compound	space group	functional	average volume per atom [Å3/atom]
Rb2Sc2F4Br3Cl	I4mm	MACE-MPA-0 (machine-learned potential)	25.8